| formula | symmetry | case | method | result | experiment |
|---|---|---|---|---|---|
| Ag2BiBr6Na | #146 | Ca_Na, on 1 of 4 sublattice sites | DD-r²SCANH | calculated widest gap in the density of states around E_F 2.879 eV; calculated ε(lowest unoccupied) − ε(highest occupied) 0.598 eV; total spin moment per cell 1 Bohr magnetons; largest on-site spin moment 0.152 Bohr magnetons | - |
| AlB2-type B2U(11-20) slab | - | 10.7 Å thin film | r²SCAN | WF 3.62 eV | B2U (P6/mmm): work function = 3.3 eV (extrapolated to 0 K from linear high-temperature dependence) |
| HfIr9Nb2 | #164 | - | PBEsol | bulk modulus B 333 GPa | - |
| MgSn3Zn4O8 | Pm | F substituting for O (site 8 of 8), 1 in 16 | r²SCAN+D3(BJ) | total spin moment per cell 1 Bohr magnetons; largest on-site spin moment 0.043 Bohr magnetons | - |
| Ru4V3Zn(11-20) slab | #166 | 10.5 Å thin film | PET-OMat-S (machine-learned potential) | γ_surf 2.35 J m⁻² | - |
| ordered HgS0.5Se0.5 | #122 | neutral V_Hg, 32-atom supercell, referenced to the pure elements | r²SCAN | defect formation energy 2.29 eV | - |
| BaFeNiO8P2 | #146 | - | LDA | net magnetization 0.46 μB per atom | - |
| Pb2S2SnTe(10-10) slab | #164 | 14.8 Å thin film | r²SCAN | calculated direct band gap 1.215 eV | - |